Formula	Theory	Remark	Result
Al0.0625Ga0.9375P0.6875Sb0.3125/Al0.3125Ga0.6875As0.9375P0.0625 on AlAs0.9375P0.0625(001)	HSE06 + spin-orbit coupling	-	conduction band lineup (Al₀.₃₁₂₅Ga₀.₆₈₇₅As₀.₉₃₇₅P₀.₀₆₂₅ measured from Al₀.₀₆₂₅Ga₀.₉₃₇₅P₀.₆₈₇₅Sb₀.₃₁₂₅) -0.051 eV; valence band lineup (Al₀.₀₆₂₅Ga₀.₉₃₇₅P₀.₆₈₇₅Sb₀.₃₁₂₅ measured from Al₀.₃₁₂₅Ga₀.₆₈₇₅As₀.₉₃₇₅P₀.₀₆₂₅) 0.362 eV; calculated energy gap of Al₀.₀₆₂₅Ga₀.₉₃₇₅P₀.₆₈₇₅Sb₀.₃₁₂₅ 1.457 eV; calculated energy gap of Al₀.₃₁₂₅Ga₀.₆₈₇₅As₀.₉₃₇₅P₀.₀₆₂₅ 1.768 eV
Ti₂AlC(0001) on a monoclinic HfZrO₄(001) [ferroelectric hafnia (100)] substrate	r2SCAN+rVV10 with HSE06 band edges	this method failed a lab check: a barrier's change between two metals on one substrate	φBn 0.86 eV; φBp 4.86 eV
Cu(111)/TaN-terminated TaN(10−11) (tungsten carbide structure) interface	r2SCAN+rVV10	-	interfacial work of separation 2.69 J m-2; work of adhesion (lesser of the work of separation and twice the metal surface energy) 2.69 J m-2; Young contact angle θY 63 degrees; interfacial separation 2.07 Å
B₂O₃(01-11)/cubic CdSe(110) stack	r2SCAN+rVV10	-	interfacial work of separation 0.19 J m-2; minimum distance across the interface d_min 3.12 Å; interface dipole potential -0.21 eV
ScIn₃/InGaAs₂(001) interface	r2SCAN with HSE06 band edges	this method failed its lab check	φBn -0.49 eV; φBp 1.00 eV
Mg(0001)/W₂C(101) (ζ-Fe2N type) interface	r2SCAN+rVV10	-	interfacial work of separation 2.73 J m-2; work of adhesion (lesser of the work of separation and twice the metal surface energy) 1.33 J m-2; Young contact angle θY 0 degrees; interfacial separation 1.84 Å
BeCu/GaAs(110) interface	r2SCAN	-	γ_int 1.37 J m-2
monolayer PtTe₂/Td-WTe₂	r2SCAN+rVV10	-	work of separation without relaxation 0.251 J m-2; interfacial spacing 3.578 Å; WF of the contact 4.729 eV; VL shift on addition of the two-dimensional layer 0.055 eV